LaFe$_{2}$Ge$_{2}$ (I4/mmm, no. 139), uniaxially strained by -0.8% along [100]
functional: PBEsol
density of states within about 0.2 eV of the Fermi level: 0.855 states/eV per atom
energy relative to the unstrained cell: 0.542 meV/atom
uniaxial stress, positive in tension: -1.152 GPa

Ag$_{2}$Pd$_{3}$Zn (P4/mmm, no. 123)
functional: HSE06
density of states within about 0.2 eV of the Fermi level: 0.193 states/eV per atom

PdAgZnIn (F$\bar{4}$3m, no. 216)
functional: PBEsol+SOC
density of states within about 0.2 eV of the Fermi level: 0.286 states/eV per atom
mean Fermi velocity: 12.23 10⁵ m/s

PtAg$_{3}$ (Pm$\bar{3}$m, no. 221), uniaxial ε_[001] = +2%, ε$_{⊥}$ = 0
functional: HISS
density of states within about 0.2 eV of the Fermi level: 0.229 states/eV per atom
mean Fermi velocity: 12.13 10⁵ m/s
energy relative to the unstrained cell: 2.824 meV/atom
uniaxial stress, positive in tension: 2.799 GPa